Calculated properties

Formula & Space group & Case & expt. & Method & Remark & Result \\
\hline
cubic LiPdGa2 & Fm-3m & - & - & MACE-MPA-0 (machine-learned potential) & without LO-TO splitting & top optical phonon 323 cm-1 \\
Nb2AlC MAX phase & - & (0001)-plane biaxial strain: -1.5% & unstrained Nb2AlC (P63/mmc): a = 3.107, c = 13.888 Å (polycrystal, aluminium-poor samples), density = 6.34 g/cm³ (polycrystal) & PBE & - & lattice constant a 3.069 Å; lattice constant c 14.10 Å; density 6.492 g/cm³; mean distance to the nearest neighbour 2.350 Å; shortest distance from Nb to its first shell of neighbours 2.175 Å; longest distance from Nb to its first shell of neighbours 2.175 Å \\
orthorhombic Pb3HfTi2O9 & Cmmm & under an applied pressure of 2 GPa & - & B3LYP & - & calculated band gap 3.58 eV \\
monoclinic In3GaAl2N6 & Cm & (001)-plane biaxial strain: +1.2% & - & PBEsol & - & mean electron mass 0.13 m_e \\